Computed values

HSE06 on r²SCAN geometries run on Si in Fd3̄m, iron on the silicon site at the undissociated 60° dislocation, Burgers vector 1/2⟨110⟩, line along ⟨110⟩, glide plane (111), core structure: glide set, with a 5/7 ring and its core atoms paired along the line, one defect per 15.4 Å of line (remark: the same calculation in r2SCAN missed its lab check) finished: binding energy to the dislocation (positive = attractive) at a Fermi level 0.23 eV above the VBM = 1.61 eV, binding energy to the dislocation (positive = attractive) at a Fermi level 0.73 eV above the VBM = 1.28 eV